Computed values

DFT-PBEsol predicts that Fe3 Ni2 Pd2 Pt1 (space group Amm2) has a theoretical electronic band gap of 0.00 eV. DFT-r2SCAN gives Al2 Co1 Fe1 Ir2 Zr2 (space group P-4m2) (+1.5% uniaxial strain along [001], other dimensions held) (remark: doubtful: the cells may be in different spin or electronic states, so their differences needn't come from the stated change) a DOS near E_F (about ±0.2 eV) of 0.343 states/eV per atom, a spin polarisation in the vicinity of the Fermi level of 7.00 %, a largest on-site spin moment of 1.427 μB, an E_strain of 2.600 meV atom⁻¹ and a uniaxial stress (+ tensile, − compressive) of 2.916 GPa. mBEEF gives SrGe2P2 (space group R-3m) (+0.75% uniaxial strain along [0001]) (remark: doubtful: the gap is so narrow that the bands may be crossed or inverted) a theoretical electronic band gap of 0.11 eV. DFT-HSE06 gives Br6 Cs2 Po1 (space group Fm-3m) a theoretical electronic band gap of 3.10 eV. r2SCAN+D3(BJ) predicts that C5H5Cl3Zr (space group P21/m) (at 1.5 GPa) has a hole eff. mass (directional harmonic avg.) of 2.550 m_e. DFT-PBEsol predicts that cubic SrTiO3 (space group Pm-3m) (+2.4% biaxial strain in the (111) plane, other dimensions held) has an E_strain of 17.93 meV atom⁻¹ and a half-trace of the in-plane stress tensor (compression negative) of 9.609 GPa. SevenNet-0 (machine-learned potential) predicts that F2 La2 O1 Se1 (space group R-3m) has a frequency of the lowest Γ-point optical mode (negative values denote imaginary frequencies) of 43.35 1/cm. PET-OMAD-S (machine-learned potential) gives Be3 Pb3 S2 Se4 (space group Cm) (+1.5% uniaxial strain along [010]) an E_strain of 0.938 meV atom⁻¹ and a uniaxial stress (+ tensile, − compressive) of 0.837 GPa.